{"formula": "rhombohedral Cr2S3", "sg": "R-3", "xc": "r²SCAN", "conduction-band density of states effective mass [m₀]": 1.16, "smallest principal value of the conduction-band effective mass tensor [m₀]": 0.61, "electron effective mass in the heaviest direction [m₀]": 1.58, "splitting between the lowest and next conduction bands at the conduction band minimum [eV]": 0.00, "m*_DOS,h [m₀]": 1.55, "lowest hole effective mass in any crystal direction [m₀]": 1.11}